Calculations on BAs (F-43m) with Be on 6.25% of the B sites (2.3×10²¹ cm⁻³) (periodic array of neutral dopants, at the undoped r2SCAN lattice, no spin-orbit coupling) with LAK on r2SCAN geometries (remark: not checked against measurements) yield a Fermi energy measured down from the top of the valence band in the dopant-free host with as many holes and a uniform neutralizing background of 0.587 eV.
With LAK on r2SCAN geometries, we obtain for crystalline AlP (F-43m) containing 6.25 Mg_Al impurities per hundred Al sites (1.5×10²¹ cm⁻³) (without spin-orbit coupling, periodic arrangement of neutral dopant atoms, undoped bulk r2SCAN cell dimensions) (remark: not checked against measurements) a Fermi energy measured down from the top of the valence band in the dopant-free host with as many holes and a uniform neutralizing background of 0.205 eV.
With TASK on r2SCAN+rVV10 geometries, we obtain for Sb-doped 2H-MoTe$_{2}$ (P63/mmc) with 2.08% of Te sites substituted (5.4×10²⁰ cm⁻³) (layered crystal in bulk form, neutral dopant superlattice, r2SCAN+rVV10 cell parameters of the undoped host, SOC excluded) (remark: not checked against measurements; the sampled k-points may miss some valleys) a Fermi energy measured down from the top of the valence band in the dopant-free host with as many holes and a uniform neutralizing background of 0.131 eV.
With LAK on r2SCAN+rVV10 geometries, we obtain for 2H-MoS2 (P63/mmc) with As on 1.56% of the S sites (5.8×10²⁰ cm⁻³) (bulk layered crystal, periodic array of neutral dopants, at the undoped r2SCAN+rVV10 lattice, no spin-orbit coupling) (remark: not checked against measurements) a rigid-band Fermi energy measured downward from the valence band edge of the dopant-free host at matched hole density of 0.324 eV and an electronic density of states at E$_{F}$ from the undoped band structure, held rigid with the same number of valence band holes of 2.9e+21 per eV per cm³.
Calculations on InSb:Be (F-43m, N_Be = 9.0×10²⁰ cm⁻³, 6.25% of In sites) (periodically repeated neutral impurity, at the pure host's r2SCAN+rVV10 lattice constants, SOC not included) with TASK on r2SCAN geometries (remark: not checked against measurements) yield a rigid-band Fermi energy measured downward from the valence band edge of the dopant-free host at matched hole density of 0.324 eV and an electronic density of states at E$_{F}$ from the undoped band structure, held rigid with the same number of valence band holes of 4.6e+21 per eV per cm³.
Calculations on InSb (F-43m) with Hg on 3.12% of the In sites (4.5×10²⁰ cm⁻³) (periodic array of neutral dopants, at the undoped r2SCAN+rVV10 lattice, no spin-orbit coupling) with HSE06 on r2SCAN geometries (remark: not checked against measurements) yield an energy difference between the valence band edge and the Fermi level (E$_{v}$ − E$_{F}$) of 0.199 eV and a depth of E$_{F}$ below the CB edge of 0.453 eV.